Computed values

compound  method  remark  permeation transition-state energy relative to the gas phase [eV]  activation barrier E<sub>a</sub> for the physisorbed species to penetrate the sheet [eV]
one H2 molecule on free-standing graphene with a six-atom hole (one ring) whose 6 rim atoms each carry one H  RPBE-D3(0) on r2SCAN+rVV10 geometries  r2SCAN+rVV10 missed its lab check on the few such cases measured; partly strain, at r2SCAN+rVV10's lattice constant  0.54  0.63